orthorhombic palladium monosilicide (PdSi) (Pnma, no. 62), Pd vacancy defect (Vac<sub>Pd</sub>) by PBEsol + transition-state theory with r²SCAN vibrations (remark: the same calculation in r2SCAN missed its lab check on diffusion in compounds; a lower path may exist) -> lg D of the migrating defect in the [100] direction (a axis), D in cm² s⁻¹, 300 °C -21.4
monoclinic IGZO (InGaZnO<sub>4</sub>) (P2/m, no. 10), Ga-site Re (Re<sub>Ga</sub>), Ga and Zn ordered in rows, charge +3, spin 1/2, about Cs symmetry, nucleus: In with 6 O at 2.11 to 2.36 Å, 3.72 Å from the atom with the most spin, mean of 2 alike by r²SCAN on HSE06 geometries (remark: the sign means little, as η is near 1) -> NQCC of ¹¹⁵In 178 MHz
lone Ru adatom on the Pt-alloyed Mo(110) surface, with Pt in 25% of top-layer sites by transition-state theory on PBEsol with r²SCAN+rVV10's prefactor (remark: not checked against measurements; the added element's arrangement is assumed) -> Γ<sub>hop</sub> per path in the easiest direction at 25 °C 6e-07 s⁻¹, Γ<sub>hop</sub> per path in the easiest direction at 100 °C 0.0030 s⁻¹, Γ<sub>hop</sub> per path in the easiest direction at 250 °C 48 s⁻¹, Γ<sub>hop</sub> per path in the easiest direction at 400 °C 10000 s⁻¹
polar orthorhombic zirconia, interstitial Au (Au<sub>i</sub>) by r²SCAN with HSE06 band edges (remark: a lower state may be missing; spin-orbit coupling matters here, and is left out; less sure for a partly filled d or f shell; the carriers may be the host's own; the host's gap may be too narrow; the guest may have taken a host atom's site) -> charge-state transition level (+/−) referenced to the VBM 3.22 eV, charge-state transition level (+/−) under the CBM 2.28 eV